DFT results

Compound	Case	Method	Remark	Result
amorphous GaF3	reaction Ga* + 3 F* + Hhfac(g) → Ga vacancy + GaF2(hfac)(g) + HF(g) at a top Ga atom (originally bonded to 5 F), 1.39 nm² cell	RPBE//r²SCAN+rVV10	r2SCAN+rVV10 missed its lab check on which materials etch; one site of one small amorphous model	overall reaction energy per atom removed 1.18 eV
Σ3 [1-10] asymmetric tilt grain boundary with (110)/(114) boundary planes in fcc Cu	-	RPBE	not checked against measurements	W_sep 2.30 J m-2